compound; space group; functional; shear modulus [GPa]; Young's modulus [GPa]
LaZn10Al2; Fmmm, no. 69; DFT-r2SCAN; 53; 132
sulvanite-type Cu3TaS4; P-43m, no. 215; DFT-r2SCAN; 27; 67